Computed values

LDA predicts that GaBAsSb (R3m, No. 160) has a volume of 19.3 Å³/atom.
PBE predicts that SrPbHf2O6 (Pmm2, No. 25) (biaxially strained by +3% in the (001) plane) has a lattice constant a of 4.265 Å, a lattice constant b of 8.549 Å, a lattice constant c of 4.114 Å, a density of 8.279 g/cm³, a mean distance to the nearest neighbour of 2.199 Å and a shortest distance from Sr to its first shell of neighbours of 2.809 Å.
PBE gives B2 W0.5Mo0.5 (biaxially strained by +0.75% in the (001) plane) (remark: without LO-TO splitting) a highest zone-center phonon frequency of 179 cm-1.
PBEsol predicts that Ta5Ti2C6Si (R3m) has a formation energy of -0.71 eV/atom.